crystal	system	theory	remark	tensile surface stress along the 5.92 Å in-plane lattice vector (compression negative) [N/m]	diagonal component of the surface stress tensor perpendicular to the 5.92 Å lattice vector (tension taken as positive) [N/m]	shear surface stress along the 5.92 Å cell edge (absolute value) [N/m]
a free-standing (110) film of 10 cation layers cut from rock salt (Fm-3m) MgO	2×2 cell, with 2 NH3 taken up on each face per 50 Å² cell	r²SCAN+rVV10	not checked against measurements	-2.80	0.48	0.00